DFT results

Crystal	Space group	System	Theory	Remark	Result
Al2 Cu1 Nb1	P4/mmm, #123	neutral Cu vacancy defect, cell size N_atoms = 32	DFT (r2SCAN)	-	electronic DOS in a window of about ±0.4 eV centered on the Fermi energy 0.285 states/eV per atom
Ta2Pd3	I4/mmm	W substituting for Ta, 1 in 10	DFT-PBEsol	-	electronic DOS in a window of about ±0.4 eV centered on the Fermi energy 0.674 states/eV per atom
N2 O1 Sn1 Ti4	P-6m2, #187	neutral N self-interstitial, cell size N_atoms = 32	TM	-	electronic DOS in a window of about ±0.4 eV centered on the Fermi energy 0.475 states/eV per atom
Co1 In1 Ni1 Sb1	Pmma, #51	-	DFT (LDA)	-	electronic DOS in a window of about ±0.4 eV centered on the Fermi energy 0.727 states/eV per atom; spin polarization near E_F -31.29 %; highest spin moment of any atom 0.917 μB
KBa3Nb4O12	P4/mmm	-	rev-vdW-DF2	-	electronic DOS in a window of about ±0.4 eV centered on the Fermi energy 0.229 states/eV per atom
TaCo2Al	Fm-3m	Sr substituting for Ta, 1 in 8	rev-vdW-DF2	-	electronic DOS in a window of about ±0.4 eV centered on the Fermi energy 0.605 states/eV per atom; spin polarization near E_F 9.63 %; net μ_spin per cell 12.19 μB; highest spin moment of any atom 0.870 μB
S8 Ta1 W3	Imm2, #44	neutral W vacancy defect (site 2 of 2), cell size N_atoms = 24	r2SCAN+D3(BJ)	-	electronic DOS in a window of about ±0.4 eV centered on the Fermi energy 0.213 states/eV per atom
C1 Cr3 N5 Ti3	P3m1, #156	neutral N vacancy defect (site 4 of 5), cell size N_atoms = 48	DFT-PBEsol	not the ground state; doubtful	electronic DOS in a window of about ±0.4 eV centered on the Fermi energy 0.580 states/eV per atom; spin polarization near E_F 11.44 %; net μ_spin per cell 10.64 μB; highest spin moment of any atom 2.054 μB